Computed values

Crystal, Space group, Method, Result
TaHfN3, No. 62, r²SCAN, incompressibility 293 GPa
Ga4GeSb2Te(102), No. 121, the study of adsorption in HSE06 (starting from r2SCAN+rVV10's structures), HSE06 adsorption energy of CO -0.21 eV
ZnMg4O5, No. 87, r²SCAN, mass density 4.31 g/cm^3; decomposition energy ΔEd (compound minus competing phases) 17 meV atom⁻¹; E_coh 4.94 eV per atom
Co36O37, No. 8, r2SCAN+U, ΔHf -1.17 eV per atom